formula	space group	case	functional	remark	result
Pd2Te3	R-3m	-	rev-vdW-DF2	doubtful	mean density of states in a window of roughly ±0.2 eV centred on E_F 0.416 states/eV per atom
η2-CuAl	C2/m	-	DFT-r2SCAN	-	mean density of states in a window of roughly ±0.2 eV centred on E_F 0.197 states/eV per atom
YPd2Al	P63/mmc	+2% biaxial strain in the (0001) plane	vdW-DF2	-	mean density of states in a window of roughly ±0.2 eV centred on E_F 0.537 states/eV per atom
AgCuBi	I4/mmm	-2.4% uniaxial strain along [100]	DFT (LDA)	-	mean density of states in a window of roughly ±0.2 eV centred on E_F 0.402 states/eV per atom; total energy per atom referenced to zero strain 2.207 meV/atom; uniaxial normal stress (compression negative) -1.681 GPa
CrCoPt2	P4/mmm	+4.5% biaxial strain in the (001) plane	MGGAC	-	mean density of states in a window of roughly ±0.2 eV centred on E_F 1.130 states/eV per atom; spin polarization near the Fermi level -26.16 %; largest on-site spin moment 3.190 Bohr magnetons
MnCoBi3	Cmmm	-	rev-vdW-DF2	-	mean density of states in a window of roughly ±0.2 eV centred on E_F 0.609 states/eV per atom; spin polarization near the Fermi level -5.66 %; largest on-site spin moment 3.655 Bohr magnetons
Hf3Rh2AuAl3	P-62m	-	optB88-vdW	-	mean density of states in a window of roughly ±0.2 eV centred on E_F 0.307 states/eV per atom
IrRhSrGe2	I-4m2	+0.5% equibiaxial strain in (110)	DFT-PBEsol	-	mean density of states in a window of roughly ±0.2 eV centred on E_F 0.283 states/eV per atom; total energy per atom referenced to zero strain 0.539 meV/atom; mean in-plane stress (negative in compression) 1.068 GPa
titanium(III) oxybromide	Pmmn	-	rVV10	-	mean density of states in a window of roughly ±0.2 eV centred on E_F 0.604 states/eV per atom
Zn2Cu2Pd	R-3m	-	DFT-r2SCAN	-	mean density of states in a window of roughly ±0.2 eV centred on E_F 0.227 states/eV per atom
MnFePtNi	Pmmm	-	DFT-PBEsol	doubtful	mean density of states in a window of roughly ±0.2 eV centred on E_F 1.268 states/eV per atom; average Fermi velocity 2.734 10⁵ m/s; spin polarization near the Fermi level 14.74 %
Mo2ReSSe5	Cm	at 8 GPa	OFR2	-	mean density of states in a window of roughly ±0.2 eV centred on E_F 0.411 states/eV per atom
ReUB3	P63/mmc	uniaxial [11-20] strain of +1.6%	DFT-HSE06	doubtful: the average over energy may be far from the value at the Fermi level itself, and can even change the other way	mean density of states in a window of roughly ±0.2 eV centred on E_F 0.306 states/eV per atom
Pd3Sc2Y	P4/mmm	-1.6% equibiaxial strain in (001)	WC	-	mean density of states in a window of roughly ±0.2 eV centred on E_F 0.675 states/eV per atom
RhSi	C2/m	-	mBEEF	-	mean density of states in a window of roughly ±0.2 eV centred on E_F 0.196 states/eV per atom; average Fermi velocity 4.299 10⁵ m/s
manganese tetraboride	Pnnm	-	AM05	-	mean density of states in a window of roughly ±0.2 eV centred on E_F 0.215 states/eV per atom; spin polarization near the Fermi level -9.06 %; largest on-site spin moment 0.517 Bohr magnetons
VAu2	P6/mmm	on the lattice of NbAu2	OFR2	doubtful: a missing or small moment may come from starting with too little spin, or none	mean density of states in a window of roughly ±0.2 eV centred on E_F 0.729 states/eV per atom; average Fermi velocity 3.026 10⁵ m/s; largest on-site spin moment 0.002 Bohr magnetons
NbW4Mo2	Cm	+3% biaxial strain in the (001) plane	LAK	-	mean density of states in a window of roughly ±0.2 eV centred on E_F 0.361 states/eV per atom
GeSb3	R-3m	on the lattice of SnSb3	MS2	-	mean density of states in a window of roughly ±0.2 eV centred on E_F 0.524 states/eV per atom
Mg2TaO3	P-3m1	-	DFT-r2SCAN	-	mean density of states in a window of roughly ±0.2 eV centred on E_F 0.141 states/eV per atom; polycrystalline shear modulus in the Voigt-Reuss-Hill approximation 127.1 GPa; polycrystalline Young's modulus (Hill) 318.1 GPa; C11 383.9 GPa; C12 184.7 GPa; C13 84.81 GPa
Ti5Ru3	P4/mmm	-	r²SCAN-L	-	mean density of states in a window of roughly ±0.2 eV centred on E_F 0.728 states/eV per atom
MoHfBa2O6	Fm-3m	-	DFT (LDA)	-	mean density of states in a window of roughly ±0.2 eV centred on E_F 0.396 states/eV per atom
Co7W	Fm-3m	-	DFT-PBEsol	-	mean density of states in a window of roughly ±0.2 eV centred on E_F 0.922 states/eV per atom; spin polarization near the Fermi level -63.48 %; largest on-site spin moment 2.021 Bohr magnetons
Co3Fe3Mn	Fmm2	uniaxial [010] strain of +2.4%	DFT-PBEsol	-	mean density of states in a window of roughly ±0.2 eV centred on E_F 1.137 states/eV per atom; spin polarization near the Fermi level -19.58 %; largest on-site spin moment 2.603 Bohr magnetons; total energy per atom referenced to zero strain 5.365 meV/atom; uniaxial normal stress (compression negative) 6.947 GPa